## regular Si-Si bond with added 2 F near the interface of SiO2 on relaxed Si0.5Ge0.5(001), within Si0.5Ge0.5, 0.7 Å from interface no. 2
DFT (r2SCAN) results
remark: one site in one model; not checked against measurements
binding energy (positive if bound) relative to 2 free F atoms (charge 0 before and after): 9.62 eV
binding energy (positive if bound) relative to 2 free F atoms (Fermi level at the VBM of Si0.5Ge0.5): 9.62 eV
binding energy (positive if bound) relative to 2 free F atoms (Fermi level at mid-gap of Si0.5Ge0.5): 9.62 eV
binding energy (positive if bound) relative to 2 free F atoms (Fermi level at the CBM of Si0.5Ge0.5): 9.62 eV

## an N vacancy with added 2 F near the interface of Al2O3 on Al0.25Ga0.75N(0001), 1.5 Å into the Al0.25Ga0.75N from interface 1, the Ga face, (0001), of Al0.25Ga0.75N against Al2O3
DFT (r2SCAN) results
remark: one site in one model; the defect moves or rebonds away from this site; includes a wider rearrangement of the stack; not checked against measurements
binding energy (positive if bound) relative to 2 free F atoms (charge +1 before and after): 8.87 eV
binding energy (positive if bound) relative to 2 free F atoms (Fermi level at mid-gap of Al0.25Ga0.75N): 8.87 eV

## missing O atom with 2 F atoms added, near the boundary of amorphous HfO2 on amorphous SiO2, distance from interface 1 into the amorphous HfO2: 2.7 Å
hybrid DFT (HSE06) results
remark: one site in one model; includes a wider rearrangement of the stack; not checked against measurements
binding energy (positive if bound) relative to 2 free F atoms (charge 0 before and after): 12.00 eV
binding energy (positive if bound) relative to 2 free F atoms (Fermi level at the CBM of amorphous HfO2): 12.00 eV